DFT results

RPBE run on Al6CuRu5(100) slab (space group Immm, orthorhombic) finished: WF = 4.57 eV
r2SCAN run on AlPd4Si(100) slab (space group Pnma, orthorhombic) finished: WF = 4.56 eV
r2SCAN run on Co2GeZn(331) slab (space group Fm-3m, cubic) finished: WF = 4.49 eV
r2SCAN run on Zr2CuGe2 (space group C2/m), (001) surface finished: WF = 4.67 eV